Computed values

crystal & case & method & remark & critical recoil energy [eV] & ratio of the threshold recoil energy Tth to the fixed-atom removal energy E_rem \\
\hline
a-InGaZnO4, initially bare, after adding HCl at 6.0 nm⁻² & recoil ejection of H2O from the surface, whole H2O group kicked along the outward surface normal, 1 O–Ga bond to the surface, group's O atom 1.87 Å below the topmost atom, 1.16 nm² cell, 0 K & r2SCAN molecular dynamics & not checked against measurements; may be off, as the trajectory didn't conserve energy well; a learned potential made the glass; the threshold for a recoil of one of its atoms alone could be quite different & 2.79 & 1.02 \\